Sc2BiSe [R-3m, #166]; DFT-r2SCAN; bulk modulus 73 GPa
SrMg(TeO3)2 [P21/c, #14]; DFT-r2SCAN; bulk modulus 56 GPa
NaP3 [C2221, #20]; DFT-r2SCAN; bulk modulus 22 GPa
trirutile Cr2MoO6; r2SCAN+U; bulk modulus 226 GPa